Computed values

Q: What does r2SCAN give for BaSrAl4O8 (P-31m)?
A: The calculated smallest direct gap is 5.221 eV.

Task: estimate the rSCAN result for rhombohedral Hg2Zn3Te5 (No. 160).
Answer: calculated smallest direct gap 0.495 eV